DFT results

amorphous Ga-Zn oxide (Ga:Zn = 1:2), Zn atom (bonded to 4 O; 3.48 Å from the defect) at an O vacancy holding one H (charge -1; as H on metal; the missing O was bonded to 1 Ga and 3 Zn; nearest metals Zn at 1.8 Å, Zn at 1.9 Å, Ga at 2.3 Å, Zn at 2.4 Å and Zn at 3.3 Å) by HSE06 on r2SCAN geometries (remark: such values missed their lab check; a learned potential made the glass; metals trap two of the electrons, and in HSE06 such forms are almost never as stable as charge +1; includes a lasting rearrangement of the glass) -> C_Q(⁶⁷Zn) 23.2 MHz
rearrangement of Hf(NH)Br* into Hf(HBr)N* on the Hf/N termination of HfN(100) by RPBE//rev-vdW-DF2 (remark: this method puts whole depositions too far uphill) -> reaction energy E_rxn, non-interacting separate adsorbates 3.12 eV
amorphous InGaZnO₄ slab bearing 6.9 OH per square nanometer of surface, band of the O-H stretch of hydrogen-bonded OH bonded to Ga and In (one mode per cell) at the reacting site after the step O-MoO2Cl* + H2O → O-MoO2(OH)* + HCl (earlier: MoO2Cl2 binds at O-H and loses Cl as HCl), in-plane cell area of 1.2 nm² by GGA-PBEsol (remark: not checked against measurements; one small patch, and a learned potential made the glass; the product may have lower forms) -> out-of-plane IR intensity per cell 42 km/mol
an adlayer of atomic I on Al-terminated D023-ZrAl3(110), 1.47 nm² cell by rev-vdW-DF2 -> work function of the adsorbate-covered surface at 0.7 per nm² 4.31 eV, mean Bader partial charge summed over each adsorbate, at 0.7 adsorbates per square nanometer -0.73 e, work function of the adsorbate-covered surface at 2.0 per nm² 4.49 eV, mean Bader partial charge summed over each adsorbate, at 2.0 adsorbates per square nanometer -0.72 e, work function of the adsorbate-covered surface at 2.7 per nm² 4.42 eV, mean Bader partial charge summed over each adsorbate, at 2.7 adsorbates per square nanometer -0.71 e
tetragonal (P42/nmc) HfO2 with Ca on 6.25% of the cation sites and W on 6.25% of the cation sites, stress-free, one quasi-random Hf28Ca2W2O64 cell by DFT-LDA (remark: not checked against measurements; the tetragonal cell is distorted, and is tetragonal only on average) -> direction-averaged optical permittivity 5.25
the second intermediate in the aqueous cleavage of the Si-O bond of SiF-O at a corner of the cube Si8O12, whose other corners bear H (a cluster model of SiO2) by HF2⁻, 3 further explicit waters, etchant at 1 mol/L, associative path; at this point: adduct by ωB97M-V/SMD//B3LYP-D4 -> Wiberg bond index of the Si–O bond to the leaving group 0.47, partial charge on the central Si from IAO population analysis 1.91 e, charge of the departing O atom in the intrinsic atomic orbital basis -0.97 e
BCl3 adsorbed on AlN(10-10), with one NH2 on each top Al and one H on each top N, coverage 1.08 per nm², intact by RPBE-D3//r2SCAN+rVV10 (remark: not checked against measurements) -> adsorption energy, defined as E(adsorbate/surface) − E(surface) − E(free adsorbate) -1.62 eV
α-cristobalite SiO₂(101) slab bearing 4.9 single silanols (≡Si-OH) per square nanometer of surface, band of the antisymmetric C-H stretch of CH3 bonded to C (6 modes per cell) at the reacting site after the step O-H* + Hf(OEt)4 → O-Hf(OEt)3* + EtOH, in-plane cell area of 1.6 nm² by rev-vdW-DF2 (remark: such values missed their lab check in r2SCAN+rVV10; the product may have lower forms) -> intensity-weighted harmonic frequency ΣI_iω_i/ΣI_i 3012 cm^-1
the reaction Ti(C6H6)2* → Ti(C6H6)* + C6H6* on Si-terminated C54-TiSi2(111) precovered with 8.8 Si per nm², 1.82 nm² cell by harmonic transition-state theory on optB88-vdW//rev-vdW-DF2 (remark: the same calculation in rev-vdW-DF2 missed its lab check on clean surfaces' barriers; the search may have missed a lower arrangement of the layer; DFT didn't follow the whole path; may be too fast, as any rise to the separated fragments isn't counted) -> log10 of the forward rate constant in s⁻¹ at 200 °C 6.8, log10 of the forward rate constant in s⁻¹ at 300 °C 8.2, log10 of the forward rate constant in s⁻¹ at 400 °C 9.2, log₁₀ of the surface reaction probability per collision from the gas phase at 300 °C 0.0
magnesium oxide (Fm3̄m), Hg_Mg, charge -1, spin 1/2, about Oh symmetry, nucleus: O with 6 Mg at 2.08 to 2.13 Å, 4.74 Å from the atom with the most spin, mean of 24 alike by HSE06 hybrid DFT -> principal component of A(¹⁷O) with the smallest absolute value -4.17 MHz, principal component of A(¹⁷O) with the second-largest magnitude -4.20 MHz, largest-magnitude principal value of the ¹⁷O hyperfine tensor -4.79 MHz, core contribution to the ¹⁷O Fermi contact term 0.00 MHz
LiF(100), ligand transfer F* + Si(CH3)3(OCH3) → OCH3* + SiF(CH3)3, which hands OCH3 to a top Li atom (originally bonded to 5 F), 1.18 nm² cell by HSE06-D3(BJ)//r2SCAN+rVV10 (remark: not checked against measurements) -> adsorption energy of the reactant in the initial state, negative when bound -0.77 eV, ΔEr between separated reactants and separated products, surface in its lowest-lying structure found 0.38 eV
cleavage of the Zr-O bond in ZrF₃-OSi(OH)₃ (a model cluster for Zr silicate) by aqueous HF, 3 extra explicit H2O, [etchant] = 1 M, incoming ligand coordinates to the metal first by ωB97M-V/SMD//B3LYP-D4 (remark: this method missed its lab check; includes the metal's uptake of water; the metal may hold too few waters; forms with a further bridge, which can be much lower, were left out) -> product-complex free energy at 25 °C, referenced to the free reactants -89.9 kJ/mol